Computed values

Within DFT (r2SCAN), Fe1 Hf1 Mn1 Si2 (No. 119) is found to have a total magnetic moment per atom of 0.95 Bohr magnetons per atom.
Within HISS, FeCuSi (Cmcm) (at 4 GPa) is found to have a total magnetic moment per atom of 0.00 Bohr magnetons per atom.